Computed values

Crystal & Space group & Case & Method & Remark & Result & experiment \\
\hline
Al5 Cu1 Se8 & F$\bar{4}$3m & at the lattice parameters of CuCr$_{5}$Se$_{8}$ & HSE & - & computed smallest direct gap 1.918 eV & - \\
Si & C2/m & - & r2SCANh & - & computed smallest direct gap 1.321 eV & Si (diamond structure, Fd-3m): smallest direct gap 3.35 eV (at Gamma point) \\
C$_{13}$H$_{10}$N$_{4}$O$_{5}$ & C2 & under 1 GPa & HSE06+D3(BJ) & - & computed smallest direct gap 2.854 eV & - \\
Cs2 I6 Rb1 Tl3 & C2/m & biaxial ε$_{∥}$ = -3.6%, (001) plane & GLLB-SC & - & computed smallest direct gap 5.426 eV & - \\
Al4 In1 N7 Sc2 & R3m & biaxial ε$_{∥}$ = -2%, (0001) plane & GW (G₀W₀@HSE06) & - & computed smallest direct gap 2.926 eV & - \\
Br5 Cl1 Cs2 Hf1 & I4mm & - & vdW-DF-cx & - & computed smallest direct gap 3.071 eV & - \\
Cl3 In1 K1 & R3 & - & HSE & - & computed smallest direct gap 3.625 eV; hole effective mass (harmonic mean over directions) 1.330 m₀ & - \\
SiNH6F & R3m & at 2 GPa & DFT-LDA & - & computed smallest direct gap 4.702 eV & - \\
α-CF4 & C2/c & at 2 GPa & rVV10 & - & computed smallest direct gap 9.396 eV & - \\
Cd3 Hg5 O8 & P1 & under 4 GPa & HSE06+D3(BJ) & - & computed smallest direct gap 1.557 eV & - \\
Ag1 Cd2 Cu3 S8 Si2 & C2 & - & r2SCANh & - & computed smallest direct gap 2.038 eV & - \\
Au1 O2 Sb1 & P6$_{3}$/mmc & - & HSE & doubtful & computed smallest direct gap 2.111 eV & - \\